Calculated properties

crystal & space group & case & theory & remark & substitution energy E_sub [eV] \\
\hline
hexagonal Mo2WZrS8 & P-6m2, hexagonal & Re at the Mo position (ReMo), 1-in-6 replacement & rVV10 & - & 1.55 \\
rhombohedral TaS2 (tantalum disulfide) & R-3m, rhombohedral & Li at the Ta position (LiTa), 1-in-8 replacement & BEEF-vdW & doubtful: it includes the strain energy of another functional's geometry & 1.05 \\
kesterite-type copper zinc germanium sulfide & - & Cd at the Ge position (CdGe), 1-in-4 replacement & r²SCAN & - & 0.49 \\
chalcopyrite CuBS2 & - & Sb at the B position (SbB), 1-in-8 replacement & MACE-MPA-0 (machine-learned potential) & - & 2.36 \\
orthorhombic SnMn2S4 & Cmmm, orthorhombic & P at the S position (PS) (5-fold site), 1-in-16 replacement & BLYP & doubtful: it includes the strain energy of another functional's geometry & 1.81 \\
gamma-molybdenum monocarbide & - & P at the C position (PC), 1-in-18 replacement & GAM & doubtful: it includes the strain energy of another functional's geometry & -0.41 \\
ScPd2Cu & P4/mmm & Co substituting for Cu, 1 in 8 & r²SCAN & - & 0.39 \\
orthorhombic GaInB2P4 & Amm2, orthorhombic & Pb at the In position (PbIn), 1-in-4 replacement & r2SCAN+SOC & doubtful: it includes the strain energy of another functional's geometry & 2.16 \\
tetragonal ZnRh3 & I4/mmm, tetragonal & Hg at the Zn position (HgZn), 1-in-8 replacement & r2SCAN+SOC & doubtful: it includes the strain energy of another functional's geometry & 1.38 \\
tetragonal Bi5Ca8S & I-4, tetragonal & Pb at the Bi position (PbBi) (site 1 of 2), 1-in-10 replacement & PET-OMAD-S (machine-learned potential) & - & 1.23 \\
Ra2PbTeO6 & Fm-3m & In substituting for Pb, 1 in 4 & r2SCAN+rVV10 & doubtful & 0.21 \\
tetragonal Sc2SbO2 & I4/mmm, tetragonal & Ge at the Sb position (GeSb), 1-in-5 replacement & LDA & doubtful: it includes the strain energy of another functional's geometry & 0.88 \\
triclinic Sn3Ti2Se10 & P-1, triclinic & Te at the Se position (TeSe) (site 2 of 5), 1-in-20 replacement & MACE-MPA-0 (machine-learned potential) & doubtful: it includes the strain energy of another functional's geometry & 0.40 \\
rhombohedral GaRh4Sc3 & R-3m, rhombohedral & Al at the Ga position (AlGa), 1-in-4 replacement & PBEsol & - & -0.41 \\
rhombohedral AlGaPdLa & R3m, rhombohedral & Cd at the Ga position (CdGa), 1-in-8 replacement & r²SCAN & - & 1.01 \\
rhombohedral CuIrMg2O6 & R3, rhombohedral & Cd at the Cu position (CdCu), 1-in-4 replacement & AM05 & doubtful: it includes the strain energy of another functional's geometry & -0.44 \\
AlLiP2S6 & - & Pb at the P position (PbP) in a sheet, 1-in-8 replacement & MS0 & doubtful: it includes the strain energy of another functional's geometry & 3.43 \\
triclinic Sn3Si5C6Ge2 & P1, triclinic & B at the C position (BC) (site 4 of 6), 1-in-12 replacement & LDA & doubtful: it includes the strain energy of another functional's geometry & -0.86 \\
monoclinic ZnPdLa2 & P21/m, monoclinic & Al at the Zn position (AlZn), 1-in-8 replacement & optB88-vdW & doubtful: it includes the strain energy of another functional's geometry & 0.04 \\
trigonal BiSnAu3In4 & P3m1, trigonal & Ge at the In position (GeIn) (site 4 of 4), 1-in-16 replacement & PBEsol & - & 0.46 \\
tetragonal Nb5Se4 & I4/m, tetragonal & Ga at the Nb position (GaNb) (7-fold site), 1-in-15 replacement & HSE06 & - & 2.06 \\
orthorhombic B4N3P & Amm2, orthorhombic & Se at the P position (SeP), 1-in-8 replacement & TPSS & doubtful: it includes the strain energy of another functional's geometry & 3.46 \\
tetragonal Sc2SbTe & P4/mmm, tetragonal & S at the Te position (STe), 1-in-8 replacement & r²SCAN & - & -1.40 \\
tetragonal CuAg2PS4 & I-4, tetragonal & As at the P position (AsP), 1-in-4 replacement & HSE06 & doubtful: it includes the strain energy of another functional's geometry & 0.90 \\
triclinic In2ZnS2Se2 & P1, triclinic & Cl at the S position (ClS) (site 2 of 2), 1-in-10 replacement & LDA & doubtful: it includes the strain energy of another functional's geometry & 0.59 \\
orthorhombic Sn3GaLa4 & Pmm2, orthorhombic & Pb at the Ga position (PbGa), 1-in-4 replacement & PET-MAD-S 1.6 (machine-learned potential) & - & -0.21 \\
orthorhombic Ca2SnO4 (calcium orthostannate) & Pbam, orthorhombic & Mn at the Sn position (MnSn), 1-in-8 replacement & r²SCAN & - & -0.05 \\
mitrofanovite Pt3Te4 & R-3m, rhombohedral & Y at the Pt position (YPt) (next to 6 Te), 1-in-21 replacement & HSE06 & doubtful & -0.75 \\
tetragonal InZnPt2Sr & I-4m2, tetragonal & Cu at the Zn position (CuZn), 1-in-5 replacement & WC & doubtful: it includes the strain energy of another functional's geometry & 0.65 \\
infinite-layer CuSrO2 & P4/mmm, tetragonal & Au at the Cu position (AuCu), 1-in-8 replacement & r²SCAN & - & 1.33 \\
triclinic As2Te3 (arsenic telluride) & P-1, triclinic & P at the Te position (PTe) (6-fold site), 1-in-21 replacement & MACE-MPA-0+D3(BJ) (machine-learned potential) & - & 0.95 \\
orthorhombic MgSiPAs & I212121, orthorhombic & Sb at the As position (SbAs), 1-in-10 replacement & HSE06 & doubtful: it includes the strain energy of another functional's geometry & 0.90 \\